Computed values

In (Im-3m); DFT (PBEsol) (remark: doubtful); energy relative to the Pm-3m phase -81.05 meV atom⁻¹
SrNbO3 (Imma); DFT (PBE) (remark: doubtful: it includes the strain energy of another functional's geometry); energy relative to the Pm-3m phase -3.14 meV atom⁻¹
cubic barium stannate (Pm-3m), started as Amm2; TPSS (remark: doubtful: it includes the strain energy of another functional's geometry); energy relative to the Pm-3m phase -0.11 meV atom⁻¹
cubic perovskite lead hafnate, started as Pmmm; SevenNet-l3i5 (machine-learned potential); energy relative to the Pm-3m phase 0.00 meV atom⁻¹